r2SCAN predicts that the (100) surface of BaMgAg2In [I-4m2] (9.0 Å film) has an average DOS within approximately ±0.2 eV of the Fermi level of 0.512 states/eV per atom.
HSE06 predicts that the (1 0 0) face of iridium monoboride (IrB) [P4/nmm] (thickness t = 17.1 Å) has an average DOS within approximately ±0.2 eV of the Fermi level of 0.272 states/eV per atom.
r2SCAN predicts that Ru<sub>3</sub>Ir (1 0 0) [Imm2] (thickness t = 4.1 Å) has an average DOS within approximately ±0.2 eV of the Fermi level of 1.675 states/eV per atom.
PBEsol gives a (111) surface slab of YbIn<sub>3</sub> (≈8 Å thick, In → Sn substitution at the outermost In sites) (remark: doubtful) an average DOS within approximately ±0.2 eV of the Fermi level of 0.219 states/eV per atom.
LDA+SOC gives the (101) surface of Ti2Te [I4/mmm] (13.0 Å film) an average DOS within approximately ±0.2 eV of the Fermi level of 1.392 states/eV per atom.
PBEsol gives MnRu<sub>5</sub>Al<sub>4</sub> (1 1 0) [P4/mmm] (thickness t = 6.3 Å) an average DOS within approximately ±0.2 eV of the Fermi level of 1.054 states/eV per atom, a spin polarisation near the Fermi level of 4.97 % and a maximum local spin moment of 2.944 μ_B.
AM05 predicts that Co<sub>3</sub>Cu [R-3m] has an average DOS within approximately ±0.2 eV of the Fermi level of 1.033 states/eV per atom, a mean Fermi velocity ⟨v<sub>F</sub>⟩ of 2.933 10⁵ m/s, a spin polarisation near the Fermi level of -67.25 % and a maximum local spin moment of 1.632 μ_B.
r2SCAN predicts that IrNi<sub>4</sub>Zn<sub>5</sub> (1 1 0) [P4/mmm] (thickness t = 4.1 Å) (remark: doubtful) has an average DOS within approximately ±0.2 eV of the Fermi level of 0.569 states/eV per atom.
HSEsol predicts that MgAg<sub>3</sub>Ga<sub>3</sub> (10-11) [R-3m] (thickness t = 12.6 Å) (remark: doubtful) has an average DOS within approximately ±0.2 eV of the Fermi level of 0.234 states/eV per atom.
HISS gives HfTi3Mn2 [P4/mmm] an average DOS within approximately ±0.2 eV of the Fermi level of 0.629 states/eV per atom.
HSE06 predicts that ordered Zr<sub>0.75</sub>Ti<sub>0.25</sub>N (1 0 0) [I4/mmm] (thickness t = 4.5 Å) (remark: doubtful) has an average DOS within approximately ±0.2 eV of the Fermi level of 0.404 states/eV per atom.
r2SCAN+D3(BJ) gives a sheet of TaSe2 [Cmce] (1 layer) an average DOS within approximately ±0.2 eV of the Fermi level of 0.781 states/eV per atom.
r2SCAN predicts that Ti<sub>2</sub>Ga<sub>3</sub> (1 1 0) [P4/m] (thickness t = 13.2 Å) has an average DOS within approximately ±0.2 eV of the Fermi level of 0.672 states/eV per atom.
PBEsol predicts that TiMo<sub>3</sub> [P2<sub>1</sub>/m] has an average DOS within approximately ±0.2 eV of the Fermi level of 0.639 states/eV per atom.
r2SCAN predicts that Nb<sub>2</sub>W<sub>4</sub>Mo<sub>3</sub> [P-3m1] has an average DOS within approximately ±0.2 eV of the Fermi level of 0.438 states/eV per atom.
PBEsol predicts that the (001) surface of MgRh4Ge6 [I-42m] (9.0 Å film) has an average DOS within approximately ±0.2 eV of the Fermi level of 0.462 states/eV per atom.